DFT results

Crystal  Symmetry  Case  Method  Remark  N(E) within ~0.4 eV of E$_F$ [states/eV per atom]
Si3C  P3m1  neutral Si vacancy (site 8 of 9), 36-atom cell  DFT (PBEsol)  -  0.200
hexagonal titanium selenide Ti$_3$Se$_4$  P6$_3$/m  V$_{Se}^{0}$ center (6-fold site), 28-atom cell  GFN1-xTB (tight binding)  doubtful: it relaxed to a cell whose proportions differ from the given one's by over 8%  2.420
hexagonal Sc$_2$Sr$_2$CAs$_2$  P$\bar{6}$m2  -  r2SCAN meta-GGA  -  0.354
trigonal zirconium telluride ZrTe$_2$  P$\bar{3}$m1  Br$_{Te}$ center, under -0.75% of biaxial strain in the (0001) plane, 25% Br  LDA+SOC  -  0.504
In2Ag5AuO4  Pm  -  DFT (PBE)  -  0.155
AlTi$_2$N MAX phase  -  V$_{Ti}^{0}$ center, 32-atom cell  DFT (PBEsol)  -  0.441
rhombohedral ordered Hf$_{0.2}$Ti$_{0.8}$N  R$\bar{3}$m  Ti$_{Hf}^{0}$ center, 40-atom cell  DFT (PBEsol)  -  0.396
cubic V-Co compound V$_3$Co  Pm$\bar{3}$n  neutral vanadium-on-Co antisite, 32-atom cell  DFT (PBE)  -  0.975